Computed values

## Ac2CuAlO6 (P4/mmm)
hybrid DFT (HSE06) results
maximum absolute site-projected moment within Cu spheres: 1.01 μB
maximum absolute site-projected moment within O spheres: 0.11 μB

## CaIr(BO3)2 (R-3)
hybrid DFT (HSE06) results
maximum absolute site-projected moment within Ir spheres: 0.54 μB